{"formula": "Sc₂CoAgSn₂", "sg": "P2₁/m", "case": "(10-1) surface, slab: large", "xc": "RPBE", "DFT (RPBE) adsorption energy for O* [eV]": -2.255, "OOH adsorption energy (RPBE) [eV]": 1.76, "DFT-RPBE adsorption energy of atomic oxygen minus that of OOH [eV]": -4.02}
{"formula": "BaAu₁₁Zn", "sg": "C2/m", "case": "(001) surface", "xc": "RPBE", "DFT (RPBE) adsorption energy for O* [eV]": 1.38, "DFT (RPBE) adsorption energy for C* [eV]": 4.13, "RPBE adsorption energy of C relative to that of O [eV]": 2.75}
{"formula": "NbZn2Al", "sg": "P4/mmm", "case": "(111) surface", "xc": "RPBE", "DFT (RPBE) adsorption energy for O* [eV]": -1.32}
{"formula": "half-Heusler MnPtSn", "sg": "F-43m", "case": "(111) surface", "xc": "RPBE", "DFT (RPBE) adsorption energy for O* [eV]": 0.925}
{"formula": "VFe₁₄Ge", "sg": "Cmmm", "case": "(001) surface", "xc": "RPBE", "DFT (RPBE) adsorption energy for O* [eV]": -0.86, "DFT (RPBE) adsorption energy for C* [eV]": 1.10, "RPBE adsorption energy of C relative to that of O [eV]": 1.97}
{"formula": "CaCu5-type YNi₅", "case": "(10-10) surface", "xc": "RPBE", "DFT (RPBE) adsorption energy for O* [eV]": -1.695, "OOH adsorption energy (RPBE) [eV]": 3.35, "DFT-RPBE adsorption energy of atomic oxygen minus that of OOH [eV]": -5.04}